DFT results

compound & space group & case & theory & result & experiment \\
\hline
MgGa & P$\bar{6}$m2 & (11$\bar{2}$0) face, film 9.5 angstroms in thickness & r²SCAN+SOC & E$_{surf}$ 0.68 J/m² & - \\
V3Mo2Al & P4/mmm & - & HSE06 & calculated energy gap 0.00 eV & - \\
MgO & P6$_{3}$mc & (11$\bar{2}$0) face, film 8.1 angstroms in thickness & PBEsol & E$_{surf}$ 1.42 J/m² & MgO (phase not stated): surface energy = 1.2 J/m² (single crystal, effective cleavage initiation energy, approximate mean, precracked and tested at 77 K, double-cantilever beam cleavage) \\
V$_{8}$Ir & I4/mmm & (110) face, film 18.8 angstroms in thickness & PBEsol & work function Φ 4.86 eV & - \\
Sn$_{2}$TiO$_{4}$ & P4$_{2}$/mbc & rhodium atom occupying a titanium lattice site (Rh$_{\mathrm{Ti}}$), site fraction 1/4 & r2SCAN & cell length a 8.476 angstrom; c 5.934 angstrom; mean dopant-site bond length (CN = 6) 2.047 angstrom; change in average atomic volume -1.160 % & - \\
In4Bi3SbS8 & R-3m & - & MACE-MPA-0 (machine-learned potential) & E$_{form}$ -0.35 eV/atom & - \\
Fe$_{4}$B$_{3}$ & C2/c & (001) face, film 11.1 angstroms in thickness & PBEsol & work function Φ 4.64 eV & - \\
Pb4ZnSn3Se4Te4 & C2/m & - & MACE-MPA-0 (machine-learned potential) & E$_{form}$ -0.37 eV/atom & - \\